crystal & symmetry & system & method & remark & result \\
\hline
a-In-Ga-O (cation ratio In:Ga = 2:1) & - & In atom (with a share of the trapped electrons; neighbours O at 2.17, 2.17, 2.24, 2.27 and 2.33 Å; H at 2.38 Å; nearest metal In at 3.09 Å; 1.96 Å from the defect) at an O vacancy holding one H (charge -1; as H on metal; the missing O was bonded to 2 In and 2 Ga; nearest metals In at 1.6 Å, In at 2.0 Å, Ga at 2.2 Å, Ga at 3.0 Å and Ga at 3.3 Å) & r2SCAN ΔSCF & not checked against measurements; a learned potential made the glass; it may ionize in a larger cell; metals trap two of the electrons, and in HSE06 such forms are almost never as stable as charge +1; includes a lasting rearrangement of the glass; without the cell's charged background, about 0.2 eV higher per unit of positive charge & ΔEB(In 3d) with respect to the pristine-film In average -0.44 eV \\
Os (osmium) & P6₃/mmc & Pd impurity & RPBE on r2SCAN geometries & the same calculation in r2SCAN missed its lab check on differences between solutes & Q_vac (equilibrium, from the most stable site) 5.67 eV \\